Computed values

Within transition-state theory on r²SCAN+rVV10 (no better than guessing on published processes), the initial uptake of tricarbonyl(cycloheptatriene)molybdenum after the inhibitor pyridine (100 Pa; a layer with a one-molecule gap in each cell wherever it stays) on bare Mo(110) versus amorphous SiO2 with 4.1 OH per nm² (precursor at 10 Pa) (remark: this method missed its lab check on sticking probabilities; first steps on ideal surfaces, not a film's selectivity; one patch of a glass that a learned potential made; the slab has a lower form; this approach missed its lab check on selectivity; uptake on Mo(110) is rough; uptake on SiO2 may be too low) is found to have a log10 of the relative uptake rate on Mo(110) versus SiO$_{2}$ at 150 °C of -7.5.